Q: What does rVV10 give for rhombohedral Ga4TeSeS2 (R3m)?
A: The elastic stiffness c33 is 37.89 GPa, the elastic stiffness c44 is 8.32 GPa and the Poisson's ratio (Hill) is 0.273.

Q: What does GGA-PBEsol give for herzenbergite (stannous sulfide) (-2% [001] uniaxial strain) (remark: doubtful: it relaxed to a cell whose proportions differ from the given one's by over 8%; without LO-TO splitting)?
A: The highest Γ-point phonon frequency is 275 1/cm.

Q: What does HSE give for tetragonal ZrNb (P4/nmm)?
A: The DOS within ~0.2 eV of E_F is 1.091 states/eV per atom and the average Fermi velocity is 4.333 10⁵ m/s.

Task: estimate the v2-sregTM result for rhombohedral WV2S6 (R-3).
Answer: DOS within ~0.2 eV of E_F 0.666 states/eV per atom

Q: What does AM05 give for ZnMoN2 (P63/mmc) (+1.5% biaxial strain in the (10-10) plane, other dimensions held)?
A: The ΔE vs. the undeformed cell is 7.891 meV/atom and the average in-plane stress (tensile positive) is 8.818 GPa.

Task: estimate the r²SCAN result for tetragonal BaZrN2 (I-42d).
Answer: electron effective mass m* 0.88 m_e

Q: What does PET-OMAD-S (machine-learned potential) give for hexagonal dipotassium diselenide (P63/mmc)?
A: The mean atomic volume is 33 Å³/atom.

Task: estimate the DD-RSH-CAM result for orthorhombic CdBe3S3Se (Pmm2) (-1.5% [100] uniaxial strain).
Answer: calculated E_g (direct) 4.259 eV

Q: What does SCAN+rVV10 give for La3Al4Ge2 (P-62m)?
A: The calculated E_gap is 0.0 eV.

Task: estimate the HSE06+D3(BJ) result for monoclinic BiAsSe (C2/m).
Answer: mean atomic volume 26 Å³/atom

Q: What does r²SCAN give for triclinic CaBr2Cl2 (P-1)?
A: The E_f is -1.6 eV atom⁻¹.

Task: estimate the GGA-PBEsol result for hexagonal Sc2Y (P6/mmm).
Answer: ρλ perpendicular to the c-axis 11.20 10⁻¹⁶ Ω m² and c-axis resistivity–mean free path product 8.930 10⁻¹⁶ Ω m²

Q: What does r²SCAN give for Ge (P43212) (+1.12% shear strain between [110] and [001])?
A: The calculated E_gap is 0.7 eV.

Task: estimate the HSE result for hexagonal V4In3 (P6/mmm) (remark: not the ground state; doubtful).
Answer: mean atomic volume 17 Å³/atom

Task: estimate the HSE result for Ti3ZnAl3Si2 (P-62m) (on the lattice of Sc3ZnAl3Si2).
Answer: total magnetic moment per atom 0.3 μB per atom

Task: estimate the r²SCAN result for YInGe2O7 (C2).
Answer: electron effective mass m* 0.36 m_e

Q: What does HSE give for trigonal GaAlN2 (P3m1) (-2.4% isotropic strain within the (10-10) plane)?
A: The calculated E_gap is 4.4 eV.

Q: What does GGA-PBEsol give for orthorhombic Na2Pd3O4 (Immm) (+2% [001] uniaxial strain)?
A: The calculated E_g (direct) is 0.361 eV.

Task: estimate the HSE result for monoclinic Ca2Mg3Pd2 (C2/m) (-1% isotropic strain within the (001) plane).
Answer: mean atomic volume 23 Å³/atom

Task: estimate the HSE result for LiNbO3-type MgTiO3 (R3c).
Answer: calculated E_gap 5.1 eV
Experiment gives MgTiO3 (geikielite, R-3) a band gap of 3.7 eV.

Task: estimate the optB88-vdW result for tetragonal BaCuSn3 (I4mm) (remark: without LO-TO splitting).
Answer: highest Γ-point phonon frequency 173 1/cm

Task: estimate the EAM (force field) result for Au2Cu3 (R-3m).
Answer: compression modulus 131 GPa

Task: estimate the r²SCAN result for tetragonal Al3NAs2 (I-4m2).
Answer: lowest optical phonon frequency at Γ (imaginary shown as negative) 95.33 1/cm, κ_l,avg (300 K) 23.66 W m-1 K-1, κ_L (⊥ c, 300 K) 26.65 W m-1 K-1 and mean κ_lat of the monoisotopic crystal at T = 300 K 23.66 W m-1 K-1

Q: What does PBEsol+DMFT give for TiCoSi (P4/nmm) (at 10 GPa)?
A: The maximum PM-phase persistent d-shell moment is 0.155 Bohr magnetons, the maximum short-time (τ = 0) d-shell moment is 1.625 Bohr magnetons and the m*/m_band is 1.237.